First-principles data

Pb substituting for Ge (next to 5 Ni and 4 Pt) in PtNi3Ge2 in P4mm (1 in 8) was studied in DFT-r2SCAN, where its lattice constant a equals 3.622 Å, its unit-cell parameter c equals 6.125 Å, its average distance from the impurity site to the 9 nearest atoms equals 2.673 Å and its relative variation of the volume per atom equals 3.530 %.